Computed values

| Formula | Space group | Case | Functional | Remark | Result |
|---|---|---|---|---|---|
| Sn7S2Se2Te3 | R-3m | +1.2% biaxial strain in the (0001) plane | DFT (r2SCAN) | - | energy relative to the unstrained cell 1.881 meV/atom; mean in-plane stress, positive in tension 0.893 GPa |
| Sr2MgPd4Sb3 | P-4m2 | +1.2% biaxial strain in the (100) plane | DFT (r2SCAN) | doubtful | energy relative to the unstrained cell 2.965 meV/atom |
| cesium iridium sulfide (Cs4IrS4) | C2/m | under uniaxial strain of -1.5% in the [100] direction | PET-OMat-S+D3(BJ) (machine-learned potential) | not the ground state | energy relative to the unstrained cell 0.245 meV/atom; uniaxial stress, positive in tension -0.058 GPa |
| Mo-Pd compound MoPd | Pmma | +3% equibiaxial strain in (100) | EAM (force field) | - | energy relative to the unstrained cell 18.48 meV/atom; mean in-plane stress, positive in tension 5.788 GPa |
| LuSe2 | Pmmn | +3% uniaxial strain along [100] | DFT (PBEsol) | doubtful: the k-mesh, or the interpolation on it, may be too coarse | energy relative to the unstrained cell 1.519 meV/atom |
| Ge7C | P-43m | -0.8% equibiaxial strain in (111) | CHGNet 0.3.0 (machine-learned potential) | - | energy relative to the unstrained cell 0.259 meV/atom; mean in-plane stress, positive in tension -0.206 GPa |
| NiAu8 | I4/mmm | +2% uniaxial strain along [100], other dimensions held | EAM (force field) | - | energy relative to the unstrained cell 4.205 meV/atom; uniaxial stress, positive in tension 3.952 GPa |
| vanadium germanide (VGe2) | P6_222 | +2% equibiaxial strain in (0001) | MS2 | - | energy relative to the unstrained cell 10.21 meV/atom; mean in-plane stress, positive in tension 5.703 GPa |
| HfZrSi2C4 | P3m1 | +3% biaxial strain in the (0001) plane | PET-OMAD-S (machine-learned potential) | - | energy relative to the unstrained cell 22.11 meV/atom; mean in-plane stress, positive in tension 8.544 GPa |
| MgTi2TaO6 | R3 | +1.6% biaxial strain in the (0001) plane, other dimensions held | DFT (r2SCAN) | - | energy relative to the unstrained cell 7.260 meV/atom; mean in-plane stress, positive in tension 7.058 GPa |
| barium hafnium titanium oxide (Ba3HfTi2O9) | Amm2 | -2.25% equibiaxial strain in (010) | DFT (r2SCAN) | doubtful | energy relative to the unstrained cell 15.85 meV/atom |
| AlSiO3 | P-31m | [1-100] axis strained by +2%, remaining dimensions unchanged | SevenNet-l3i5+D3(BJ) (machine-learned potential) | - | energy relative to the unstrained cell 4.463 meV/atom; uniaxial stress, positive in tension 6.358 GPa |
| Fe-Co-Pt compound FeCo4Pt | P6/mmm | applied [0001]–[11-20] shear of +3% | EAM (force field) | - | energy relative to the unstrained cell 1.055 meV/atom; shear stress 0.972 GPa |
| silver aluminum sulfide (AgAlS2) | Pna2_1 | under uniaxial strain of +1.5% in the [001] direction | r2SCAN+SOC | - | energy relative to the unstrained cell 1.269 meV/atom; uniaxial stress, positive in tension 1.288 GPa |
| In2GaAlSb2As2 | Cm | +1.6% uniaxial strain along [001], other dimensions held | PET-OMat-S+D3(BJ) (machine-learned potential) | - | energy relative to the unstrained cell 1.971 meV/atom; uniaxial stress, positive in tension 1.382 GPa |
| lanthanum lutetium vanadium oxide (LaLuV2O8) | I-4m2 | -2.4% equibiaxial strain in (100) | MACE-MPA-0 (machine-learned potential) | - | energy relative to the unstrained cell 16.34 meV/atom; mean in-plane stress, positive in tension -7.962 GPa |